DFT results

compound; space group; system; functional; remark; result
Hg8Zn3FeTe12; P1; -; r²SCAN+rVV10; -; cell volume per atom 32 Å³/atom
HoOs2; P63/mmc; (0001) surface; DFT-r2SCAN; -; surface formation energy 2.3 J/m^2
Zr3C2; P-3m1; -; DFT-r2SCAN; -; "maximum on-site magnetic moment 0.07 μ_B; spontaneous magnetization 0.00 T; abs(P(E_F)) 0.00 %; ferromagnetic stabilization energy relative to the lowest competing magnetic order -6.1 meV per magnetic atom"
InAlN2; Pmc2_1; carbon interstitial defect; r²SCAN, against HSE06's band edges; -; donor depth below E_c 0.20 eV
Sr4HfO6; R-3c; -; DD-RSH-CAM with spin-orbit coupling; -; calculated energy by which the lowest direct gap exceeds the band gap with the DD-RSH-CAM functional 0.00 eV
Sr2AgGe2; C2/m; (20-1) surface; DFT-r2SCAN; on (20−1), N next to Sr, H to Ge and Sr; "activation barrier E_a for NH3(ads) dissociation calculated with the r2SCAN functional 0.90 eV; r2SCAN E_act for surface dissociation of NH3 (gas-phase initial state) 0.15 eV; dissociative chemisorption energy of NH3 with fragments on neighbouring sites at the r²SCAN level -0.71 eV; DFT-r2SCAN transition-state energy for bond cleavage in NH3 0.147 eV"
YNiB4; I4/mmm; -; DFT-r2SCAN; -; net magnetic moment μ 0.0 Bohr magnetons per atom
Ag4CuIr3(SO4)8; P-1; -; DFT-r2SCAN; -; formation enthalpy -1.1 eV atom⁻¹